{"compound": "GaAlAs2", "space_group": "P3m1, #156", "system": "neutral v_As center (site 2 of 6), 36 atoms/cell", "method": "r2SCAN", "mean outward shift of the defect site's first shell of neighbours [Å]": -0.236, "largest shift of a host atom [Å]": 0.274}
{"compound": "Hf4TaC3N2", "space_group": "Cm, #8", "system": "neutral v_N center (next to 4 Hf and 2 Ta), 30 atoms/cell", "method": "r2SCAN", "mean outward shift of the defect site's first shell of neighbours [Å]": 0.053, "largest shift of a host atom [Å]": 0.086}
{"compound": "Ag2PbMnCl6", "space_group": "R-3", "system": "neutral Cl vacancy, 30-atom cell", "method": "r2SCAN", "mean outward shift of the defect site's first shell of neighbours [Å]": -0.456, "largest shift of a host atom [Å]": 1.351}
{"compound": "HSbS2", "space_group": "P-1, #2", "system": "neutral v_S center (next to 1 Sb), 32 atoms/cell", "method": "r²SCAN+D3(BJ)", "remark": "doubtful: the result may have an error that comes from the set-up or the analysis", "mean outward shift of the defect site's first shell of neighbours [Å]": -0.312}
{"compound": "URuGa", "space_group": "P31m, #157", "system": "neutral v_Ga center, 27 atoms/cell", "method": "PBEsol", "mean outward shift of the defect site's first shell of neighbours [Å]": -0.229, "largest shift of a host atom [Å]": 1.862}
{"compound": "Ti2TaSi6", "space_group": "C222, #21", "system": "neutral Ta_Ti center, 36 atoms/cell", "method": "r2SCAN", "mean outward shift of the defect site's first shell of neighbours [Å]": 0.023, "largest shift of a host atom [Å]": 0.036}
{"compound": "Rb2LiVBr6", "space_group": "P-3m1, #164", "system": "neutral Va_Rb center, 30 atoms/cell", "method": "r2SCAN", "mean outward shift of the defect site's first shell of neighbours [Å]": 0.030, "largest shift of a host atom [Å]": 0.072}
{"compound": "Sc2VPt9", "space_group": "P4/mmm, #123", "system": "neutral Va_Pt center (site 2 of 4), 24 atoms/cell", "method": "PBEsol", "mean outward shift of the defect site's first shell of neighbours [Å]": -0.030, "largest shift of a host atom [Å]": 0.106}
{"compound": "Sc2IrO6", "space_group": "P42/mnm", "system": "neutral O vacancy (site 1 of 2), 36-atom cell", "method": "r2SCAN", "mean outward shift of the defect site's first shell of neighbours [Å]": 0.256, "largest shift of a host atom [Å]": 0.272}
{"compound": "Hf2FePdCu2Al2", "space_group": "Pmm2, #25", "system": "neutral v_Hf center, 32 atoms/cell", "method": "r2SCAN", "mean outward shift of the defect site's first shell of neighbours [Å]": -0.257, "largest shift of a host atom [Å]": 1.071}
{"compound": "K3B6O10Cl", "space_group": "R3m", "system": "neutral K vacancy, 60-atom cell", "method": "r2SCAN", "mean outward shift of the defect site's first shell of neighbours [Å]": 0.072, "largest shift of a host atom [Å]": 0.328}
{"compound": "YScAuAg", "space_group": "F-43m", "system": "neutral Sc vacancy, 32-atom cell", "method": "r2SCAN", "mean outward shift of the defect site's first shell of neighbours [Å]": 0.195, "largest shift of a host atom [Å]": 0.218}
{"compound": "Hf2Zr2SSe7", "space_group": "P3m1, #156", "system": "neutral v_Se center (site 5 of 7), 48 atoms/cell", "method": "r²SCAN+D3(BJ)", "mean outward shift of the defect site's first shell of neighbours [Å]": 0.065, "largest shift of a host atom [Å]": 0.065}
{"compound": "Ti2WIn", "space_group": "P4/mmm, #123", "system": "neutral v_In center, 32 atoms/cell", "method": "r2SCAN", "mean outward shift of the defect site's first shell of neighbours [Å]": -0.041, "largest shift of a host atom [Å]": 0.095}
{"compound": "BaMg4GeSi2", "space_group": "P4/mmm, #123", "system": "neutral v_Ba center, 32 atoms/cell", "method": "r2SCAN", "mean outward shift of the defect site's first shell of neighbours [Å]": -0.049, "largest shift of a host atom [Å]": 0.118}
{"compound": "W2Mo2S5Te3", "space_group": "P3m1, #156", "system": "neutral v_Te center (site 3 of 3), 48 atoms/cell", "method": "r²SCAN+rVV10", "mean outward shift of the defect site's first shell of neighbours [Å]": -0.072, "largest shift of a host atom [Å]": 0.086}
{"compound": "Ta3Mo", "space_group": "Immm, #71", "system": "neutral v_Mo center, 36 atoms/cell", "method": "r2SCAN", "mean outward shift of the defect site's first shell of neighbours [Å]": -0.076, "largest shift of a host atom [Å]": 0.093}
{"compound": "Ca4Pt3Ag", "space_group": "R-3m, #166", "system": "neutral Ca_Pt center (8-fold site), 32 atoms/cell", "method": "r2SCAN", "mean outward shift of the defect site's first shell of neighbours [Å]": 0.207, "largest shift of a host atom [Å]": 0.226}
{"compound": "CaY2In9", "space_group": "P4/mmm, #123", "system": "neutral v_In center (site 2 of 4), 24 atoms/cell", "method": "r2SCAN", "mean outward shift of the defect site's first shell of neighbours [Å]": -0.045, "largest shift of a host atom [Å]": 0.162}
{"compound": "SrCa2Pd2", "space_group": "P4/mbm, #127", "system": "neutral v_Sr center, 30 atoms/cell", "method": "r2SCAN", "mean outward shift of the defect site's first shell of neighbours [Å]": 0.144, "largest shift of a host atom [Å]": 0.219}
{"compound": "CaPdIn5", "space_group": "P4/mmm", "system": "neutral Ca vacancy, 28-atom cell", "method": "r2SCAN", "mean outward shift of the defect site's first shell of neighbours [Å]": -0.093, "largest shift of a host atom [Å]": 0.097}
{"compound": "ZrNb4CrC6", "space_group": "P2/m, #10", "system": "neutral v_C center (site 1 of 4), 24 atoms/cell", "method": "PBEsol", "remark": "not the ground state", "mean outward shift of the defect site's first shell of neighbours [Å]": 0.075, "largest shift of a host atom [Å]": 0.226}
{"compound": "In3Al3PSb5", "space_group": "P3m1, #156", "system": "neutral v_In center (next to 4 Sb), 36 atoms/cell", "method": "r2SCAN", "mean outward shift of the defect site's first shell of neighbours [Å]": -0.439, "largest shift of a host atom [Å]": 0.513}
{"compound": "PtCu2Al", "space_group": "I-4m2, #119", "system": "neutral Cu_Pt center, 32 atoms/cell", "method": "r2SCAN", "mean outward shift of the defect site's first shell of neighbours [Å]": -0.037, "largest shift of a host atom [Å]": 0.099}